Ti2NP (R-3m)
functional: DFT (PBE)
lattice constant a: 3.178 Å
lattice constant c: 16.98 Å
density: 4.720 g/cm³
mean distance to the nearest neighbour: 2.234 Å
shortest distance between two atoms: 2.137 Å

(11-20) VNbC2 surface (P-6m2, hexagonal), 5.9 Å thick film
functional: DFT (r2SCAN)
remark: doubtful
work function: 4.0 eV

Bi2Te2Se (R-3m, rhombohedral), ultrathin sheet, 3-layer stack
functional: rev-vdW-DF2
electron affinity: 4.8 eV

Bi4SeS4Te (Cm, monoclinic)
functional: DFT (PBE)
remark: doubtful: it includes the strain energy of another functional's geometry
energy of formation: -0.3 eV/atom